Simulation summary

Task: estimate the r2SCAN result for ZnIn8 (I4/mmm).
Answer: shear modulus G 6.3 GPa, elastic modulus (E) 18.0 GPa, Poisson ratio (ν) 0.43, D_calc 7.28 g/cc, bulk modulus 44.5 GPa and universal anisotropy 0.35

Task: estimate the r2SCAN result for Ba₂Ag₄Au₃In (P4̄m2).
Answer: L* 82, colour parameter a* 2, b* 10 and chroma in the CIE L*a*b* colour space 10

Q: What does r2SCAN give for Sc₁₂Co₆Ag (Im3̄)?
A: The J_s is 0.035 T and the spin polarization at E_F is 36 %.

Q: What does HSE06 give for Sc₂PtAu₆ (C2/m)?
A: The calculated VBM–CBM gap is 0.00 eV.